{"formula": "Ni₅PZn", "sg": "P4/mmm, no. 123", "xc": "r2SCAN meta-GGA", "cell volume per atom [Å³/atom]": 11.2}
{"formula": "MgPtCuAl", "sg": "F-43m", "xc": "r2SCAN meta-GGA", "5d-projected electron count per Pt site in the occupied bands": 9.3, "mean energy of the filled platinum 5d states measured from the Fermi level [eV]": -4.00, "3d-projected electron count per Cu site in the occupied bands": 9.8, "mean energy of the filled copper 3d states measured from the Fermi level [eV]": -3.45, "3p-projected electron count per Al site in the occupied bands": 2.8, "mean energy of the filled aluminum 3p states measured from the Fermi level [eV]": -3.88}
{"formula": "AsCMn₃", "sg": "Cmcm, no. 63", "xc": "r2SCAN meta-GGA", "magnetic moment [μ_B/atom]": 0.00}
{"formula": "Rh₂Sc₃", "sg": "P4/mmm, no. 123", "xc": "r2SCAN meta-GGA", "average Bader volume of Sc [Å^3]": 14.0, "average Bader volume of Rh [Å^3]": 24.5}
{"formula": "Pd3Au4Zn4", "sg": "Immm", "xc": "r2SCAN meta-GGA", "reflectance (λ = 450 nm) [%]": 48, "reflectance (λ = 550 nm) [%]": 68, "reflectance (λ = 633 nm) [%]": 76, "reflectance (λ = 650 nm) [%]": 77}
{"formula": "Cs4YAc3O8", "sg": "R-3m", "xc": "r²SCAN shifted to the HSE06 gap", "long-wavelength refractive index": 1.89, "electronic dielectric constant": 3.59, "index of refraction at 589 nm": 1.93, "static electronic birefringence": 0.045, "birefringence at a wavelength of 589 nm": 0.049, "Abbe value": 35}
{"formula": "Al₃CuTi₂", "sg": "R-3m, no. 166", "xc": "r2SCAN meta-GGA", "volume magnetization μ0M [T]": 0.23, "electron spin polarisation at εF [%]": -41}
{"formula": "Be2SnSiP4", "sg": "I-4", "xc": "r2SCAN meta-GGA", "B/G": 1.39, "longitudinal sound velocity vL [km/s]": 7.25, "transverse sound velocity [km/s]": 4.39, "average speed of sound [km/s]": 4.86, "Debye characteristic temperature [K]": 549, "minimum lattice thermal conductivity κ_min [W/(m K)]": 1.3}
{"formula": "C₁₃H₁₄Cl₂CoN₂", "sg": "Imm2, no. 44", "xc": "r²SCAN+rVV10", "N–H nearest-neighbor distance [angstrom]": 1.02, "H–C nearest-neighbor distance [angstrom]": 1.08, "first-neighbor distance r(C–C) [angstrom]": 1.39, "N–Co nearest-neighbor distance [angstrom]": 2.04, "Co–Cl nearest-neighbor distance [angstrom]": 2.25}
{"formula": "F₅Pt", "sg": "P2₁/c, no. 14", "xc": "r²SCAN+rVV10", "Pt 5d PDOS at EF (states/eV/Pt atom)": 1.10, "F 2p PDOS at EF (states/eV/F atom)": 0.32}
{"formula": "AuInSb₂", "sg": "P2/m, no. 10", "xc": "r²SCAN+rVV10", "remark": "metallic, and in good metals electrons carry most of the heat", "B/G": 3.13, "longitudinal sound velocity vL [km/s]": 2.73, "transverse sound velocity [km/s]": 1.30, "average speed of sound [km/s]": 1.46, "Debye characteristic temperature [K]": 146, "minimum lattice thermal conductivity κ_min [W/(m K)]": 0.34}
{"formula": "B₂CaNRh₂", "sg": "I4/mmm, no. 139", "xc": "r2SCAN meta-GGA", "Ca-site Vzz [×10²¹ V/m²]": -1.96, "(Vxx − Vyy)/Vzz at the Ca site": 0.00, "magnitude of CQ(Ca) [MHz]": 1.93, "highest NQR transition frequency for Ca [MHz]": 0.414, "Rh-site Vzz [×10²¹ V/m²]": 11.4, "(Vxx − Vyy)/Vzz at the Rh site": 0.00}